Calculated properties

According to r2SCANh, Be3Zn5S8 in P3m1 has a computed Eg^dir of 4.045 eV.
According to PBEsol, rhombohedral Bi2CuRuO6 in R3, No. 146 (at 6 GPa) (remark: not the ground state) has a DOS near EF (about ±0.2 eV) of 0.542 states/eV per atom, a spin polarisation of the electronic states near the Fermi level of -11.11 % and a maximum local spin moment of 0.958 μB.
At the HSE06 level, ZrRh2Cu in P4/mmm shows a Debye temperature from elastic wave velocities of 400.9 K.
According to LDA, AgCu3Al2 in P3m1 has a DOS near EF (about ±0.2 eV) of 0.308 states/eV per atom.
According to TM, Co6Zn3Sn2Pb in Immm (remark: doubtful: it includes the strain energy of another functional's geometry) has an enthalpy of formation of 0.01 eV atom⁻¹.
At the r2SCAN level, tetragonal FeYC in P4/nmm, No. 129 shows a volume of 14.7 A^3/atom.
At the r2SCAN level, orthorhombic AlAgC4P2N2 in Cmm2, No. 35 shows a volume of 27.4 A^3/atom.
At the HSE06 level, hexagonal TiHfNS in P63mc, No. 186 shows a softest optical mode frequency at q = 0 (negative if unstable) of 86.97 cm^-1.
According to HISS, rhombohedral InB3As2Sb2 in R3m, No. 160 has a volume of 18.8 A^3/atom.
According to N12, trigonal CdMg2O3 in P-3m1, No. 164 has a mean clamped-ion dielectric constant of 3.961, a n_avg (long-wavelength limit, mean over directions) of 1.990 and a ne − no of 0.023.
At the r2SCAN level, orthorhombic Pd3AgTa6 in Amm2, No. 38 (remark: doubtful) shows a DOS near EF (about ±0.2 eV) of 0.590 states/eV per atom.
At the PET-MAD-S 1.6 (machine-learned potential) level, AlB2-type HfB2 in P6/mmm, No. 191 (+0.75% biaxial strain in the (10-10) plane) shows a softest optical mode frequency at q = 0 (negative if unstable) of 409.5 cm^-1.
At the vdW-DF3-opt1 level, cubic AlRh2Nb in Fm-3m, No. 225 shows a DOS near EF (about ±0.2 eV) of 1.274 states/eV per atom and an average band velocity magnitude at EF of 2.122 10⁵ m/s.
At the r2SCAN+D3(BJ) level, Sb2S2Se in R-3m shows an effective mass of electrons of 0.20 m₀.
According to r2SCAN, ScAgSSe in Cm (-1% biaxial strain in the (010) plane) has a lattice constant a of 6.618 Å, a b of 3.827 Å, a unit cell dimension c of 6.528 Å, a ρ_calc of 5.326 g/cm³, an average nearest-neighbor distance ⟨dNN⟩ of 2.629 Å and a d_min(Ag–first shell) of 2.649 Å.
At the PBEsol level, monoclinic In2Sc2LaN5 in C2/m, No. 12 (remark: without LO-TO splitting) shows a highest Γ-point phonon frequency of 559 cm^-1.